At the MS0 level, Sc2HfZrTi4Sb4 (space group Amm2, #38) shows a formation enthalpy of -0.71 eV atom⁻¹.

At the r²SCAN+D3(BJ) level, Ga2Si2O7 (space group C2/m) shows a formation enthalpy of -2.57 eV atom⁻¹.

According to DFT (PBEsol), Ni2Ga2Sn (space group P-3m1, #164) has a formation enthalpy of -0.30 eV atom⁻¹.

At the PET-OMAD-S (machine-learned potential) level, Sc2GaAl2N5 (space group R3m) shows a formation enthalpy of -1.37 eV atom⁻¹.

According to r2SCAN meta-GGA, K2NaNbO8 (space group I-42m, #121) has a formation enthalpy of -1.49 eV atom⁻¹.

According to DFT (PBEsol), CaHgSe2 (space group R-3m, #166) has a formation enthalpy of -0.97 eV atom⁻¹.

According to PET-OMat-S (machine-learned potential), B2Al2NP3 (space group C2) has a formation enthalpy of -0.42 eV atom⁻¹.

According to r2SCAN meta-GGA, LaPtPdAu (space group Pmmm, #47) has a formation enthalpy of -0.79 eV atom⁻¹.

According to vdW-DF3-opt1, BaLaPd2Sb2 (space group P-3m1, #164) has a formation enthalpy of -1.05 eV atom⁻¹.

At the DFT (PBEsol) level, CsRbAu2F8 (space group Imm2, #44) shows a formation enthalpy of -1.77 eV atom⁻¹.

According to BLYP, Sc3In2N5 (space group R-3m, #166) (remark: doubtful: it includes the strain energy of another functional's geometry) has a formation enthalpy of -1.14 eV atom⁻¹.

According to optB88-vdW, Mg2Sc3Ag (space group P4/mmm, #123) has a formation enthalpy of -0.13 eV atom⁻¹.

According to SOGGA, LuSc3In2N6 (space group P3m1, #156) has a formation enthalpy of -1.29 eV atom⁻¹.

At the HSE06 hybrid DFT level, Pd7Hg (space group Fm-3m) shows a formation enthalpy of -0.13 eV atom⁻¹.

At the r²SCAN+D3(BJ) level, Ag2TeCl6 (space group R-3, #148) shows a formation enthalpy of -0.71 eV atom⁻¹.

At the AM05 level, Ti4Si3GeS4 (space group I-42m) (remark: doubtful: it includes the strain energy of another functional's geometry) shows a formation enthalpy of -1.08 eV atom⁻¹.